{"compound": "intermetallic BaLaAu₂Sn₂", "space_group": "P-3m1, #164", "system": "+1.5% axial strain in the [0001] direction", "method": "HSE06", "calculated band gap [eV]": 0.00}
{"compound": "magnesium zirconium nitride MgZr₃N", "space_group": "Pmmm, #47", "system": "-1.2% (100) biaxial strain", "method": "r²SCAN+SOC", "calculated band gap [eV]": 0.00}
{"compound": "CdZn₂S₂Se", "space_group": "I-4m2, #119", "system": "lattice fixed to that of MgZn₂S₂Se", "method": "DD-r²SCANH", "calculated band gap [eV]": 2.91}
{"compound": "HfSiGe2O8", "space_group": "P2/m", "method": "PBEsol", "calculated band gap [eV]": 1.83}